Calculated properties

crystal & functional & remark & thermochemical threshold energy at 0 K [eV] \\
\hline
gas-phase electron-impact dissociative ionization PdO + e⁻ → Pd⁺ + O + 2e⁻ & PBE0-D3(BJ)//ωB97X-D3(BJ) & not checked against measurements; includes a large, rough spin-orbit shift & 10.68 \\